| Compound | Space group | System | Method | Vacuum work function [eV] |
|---|---|---|---|---|
| Zr2Hf2C3N | R-3m | (11-20) slab, 8.2 Å slab | PBEsol | 3.48 |
| NiCuAl2 | P4/mmm | (110) surface, 4.1 Å film | PBEsol | 4.78 |